Simulation summary

With HSE03, we obtain for HfSnGe2O8 (#8) a compression modulus of 191 GPa.
Calculations on TiNbMoCu (#216) (+0.5% (001) biaxial strain) with PET-MAD-S 1.6 (machine-learned potential) yield a total energy per atom referenced to zero strain of 0.439 meV atom⁻¹ and a direction-averaged in-plane stress σip (positive for tension) of 0.827 GPa.
Calculations on KAgF2 (P63/mmc) with LDA (VWN) yield a harmonic average of the effective mass of holes over crystal directions of 5.219 m_e.
Calculations on A15 Nb3Ir with GGA-PBEsol yield a mean density of states in a window of roughly ±0.4 eV centred on EF of 0.767 states/eV per atom, a GH of 108.2 GPa, an aggregate Young's modulus Y (VRH) of 282.0 GPa, an elastic constant C11 of 452.4 GPa, an elastic constant C12 of 133.0 GPa and an elastic constant C44 of 82.92 GPa.